1. HfSiO4 (space group I41/amd), Bi on Hf's site: r²SCAN Bader charge of the Bi atom (defect charge +1) 2.77 e, Bader charge of the Bi atom (defect charge -1) 2.15 e